{"compound": "Ca2CdBi2", "space_group": "Cmc2_1, orthorhombic", "method": "HSE", "electron effective mass [m0]": 0.04}
{"compound": "Rh2Bi2SeS", "space_group": "P21", "method": "AM05", "remark": "doubtful: the gap is so narrow that the bands may be inverted", "electron effective mass [m0]": 0.40}
{"compound": "Ca6PtO8", "space_group": "Fm-3m, cubic", "method": "RS-DDH", "calculated E_g (direct) [eV]": 4.528}
{"compound": "MgZn3Se2Te2", "space_group": "P3m1", "system": "-2.4% biaxial strain in the (0001) plane", "method": "SevenNet-0 (machine-learned potential)", "remark": "without LO-TO splitting", "top zone-centre optical mode [cm⁻¹]": 290}